[r²SCAN+rVV10] initially bare TiN(100), after adsorbing 16.8 Cl per nm², 0.71 nm² cell (remark: a rebuilt layer, which a real surface needn't reach; from a provisional projection; the slab may be too thin): avg. ICOHP (Ti–N back bonds, intact), before modification, surface Ti binding 1 added Cl = -3.52 eV, final-state average ICOHP of the unbroken back bonds to N of surface Ti atoms having 1 added Cl neighbors = -3.43 eV
[HSE06] monoclinic hafnium oxide, point defect Ta_Hf, charge 0, spin 1/2, about C1 symmetry, nucleus: Ta with 7 O at 2.01 to 2.22 Å, part of the defect and with the most spin (remark: transition-metal guests' couplings missed their lab check; much of the isotropic part may be the PAW potential's error; the PAW potential made test molecules' isotropic parts too large; the orbital term is left out, and may be large; the isotropic part lacks core polarization; in a test radical the isotropic part was over 25% off the all-electron value): ¹⁸¹Ta principal hyperfine constant of smallest magnitude = -315 MHz, ¹⁸¹Ta hyperfine matrix eigenvalue with the middle absolute value = -496 MHz, tantalum-181 principal hyperfine parameter of greatest magnitude = -595 MHz
[r²SCAN+rVV10] bare, unpassivated (110) RuAl, F atom (in CF; bonded to C) of reacted CF3 (split into CF (on Ru) and 2 × F (on Al and Ru)), adsorption density 1.00 nm⁻² (remark: other products may be lower): d_F-C = 1.27 Å, height h above the top non-H atom of the adsorbate-free slab = 3.2 Å
[LDA] perovskite LaYbO3, stress-free, space group Pnma, pseudocubic axes a ≤ b ≤ c (remark: the same calculation in r2SCAN+rVV10 missed its lab check): wavenumber of the soft transverse optical phonon polarised along a = 85 cm^-1, polar soft-mode frequency ω_SM along b = 130 cm^-1, soft-mode frequency (E ∥ c) = 130 cm^-1, soft-mode fraction of the ionic dielectric constant along a = 0.49, proportion of the ionic dielectric response along b arising from the soft phonon = 0.22, relative weight of the soft mode in the phonon part of the permittivity (E ∥ c) = 0.22
[r²SCAN+rVV10] a vacancy of Se in free-standing monolayer WSSe (Janus 2H) (remark: such values missed their lab check): (0/−1) charge transition level above the VBM = 1.64 eV, (0/−1) charge transition level below the CBM = 0.21 eV, position of the 0/-1 defect transition level relative to E_vac = -4.03 eV
[PBE0-D3(BJ)] gas-phase reaction cyclo[CH(CH(CH3)2)CH2CH2CH(CH3)CH2CH2] → cyclo[CH(CH(CH3)2)CH2CH2CH(CH3)CHCH] + H2 (remark: not checked against measurements): reaction enthalpy at 298 K = 126.4 kJ/mol, ΔrS at 298 K, 1 bar = 133 J/(mol K)
[transition-state theory on HSE06-D3(BJ)//r²SCAN+rVV10] methylated amorphous SiO2 (a model of SiOCH), with 2.8 Si-CH3 and 1.4 OH per nm², reaction O-H* + Ru(EtCp)2 → O-Ru(EtCp)* + EtCpH (Ru(EtCp)2 = bis(ethylcyclopentadienyl)ruthenium) at a full inhibitor layer of butanoic acid (bound by nPrCOOH + OH* → C4H7O2* + H2O; 0.7 per nm²), 1.45 nm² cell, gas at 10 Pa (remark: not checked against measurements; one patch of a glass that a learned potential made; the slab may have a lower form; with estimated vibrations): log10 of the net rate per site in s⁻¹ at 150 °C, for this reaction in the absence of competing ones = -25.1, log10 of the net rate per site in s⁻¹ at 250 °C, for this reaction in the absence of competing ones = -19.6, log10 of the net rate per site in s⁻¹ at 350 °C, for this reaction in the absence of competing ones = -16.1
[PBEsol] grain boundary diffusion of O along the Σ3(111)[1-10] symmetric tilt boundary of fcc Cu (remark: the same calculation in r2SCAN missed its lab check): energy of O in the substitutional position above its ground-state configuration there = 0.33 eV, relative stability of the O interstitial (energy above the lowest-energy O state there) = 0.00 eV
[r²SCAN+rVV10] Si(100)-(2×1), with one Cl on each dimer atom, etch step (*Si)2(*SiCl)Si• + CH3Cl(g) → (*Si)2(*SiCl)SiCl + CH3(g) (the dangling bond taking Cl from CH3Cl), 1.18 nm² cell: interatomic Si-Cl distance in the activated complex (bond made by the reaction) = 2.36 Å, chlorine-carbon distance in the transition-state geometry, for the bond that breaks = 2.03 Å, lower bound on ν‡, the imaginary frequency at the saddle point = 331 cm^-1
[r²SCAN with a full core hole] low-density non-crystalline InGaZnO4 (mass density 5.24 g/cm³), O atom (neighbours Zn at 1.89 Å (which has 4 O), In at 2.02 Å (5 O), In at 2.09 Å (5 O)), pristine structure from quench run 3, 1 eV line broadening, absolute energy scale set by the measured peak of ZnO (remark: not checked against measurements; a learned potential made the glass): cross section at the 1st of 4 maxima in the O K-edge NEXAFS spectrum = 0.83 Mb, peak absorption cross section at the oxygen K edge (2nd peak out of 4) = 0.93 Mb, peak absorption cross section σ_peak at the oxygen K edge (3rd peak out of 4) = 0.47 Mb, peak absorption cross section σ_peak at the oxygen K edge (4th peak out of 4) = 0.43 Mb
[r²SCAN on HSE06 geometries] HZO [Pc], C_O–V_O pair, polar orthorhombic phase, Hf and Zr in alternate (001) planes, charge +3, spin 1/2, on the O site with 1 Hf and 2 Zr at a mean 2.11 Å and the O site with 2 Hf and 1 Zr at a mean 2.11 Å, about C1 symmetry, nucleus: Hf with 5 O at 2.05 to 2.11 Å and 1 C at 2.19 Å, 2.19 Å from the atom with the most spin (remark: the isotropic part lacks core polarization): A_iso(¹⁷⁷Hf) = 116 MHz, ¹⁷⁷Hf anisotropic hyperfine parameter b (A∥ = a + 2b) = 14.0 MHz
[DD-RSH-CAM] rutile SnO2 [P42/mnm], W on Sn's site: nearest-neighbor W-O distance (charge state +2) = 1.90 Å, magnitude of the W displacement from its lattice site for defect charge +2 = 0.00 Å, nearest-neighbor W-O distance (charge state +1) = 1.95 Å, magnitude of the W displacement from its lattice site for defect charge +1 = 0.00 Å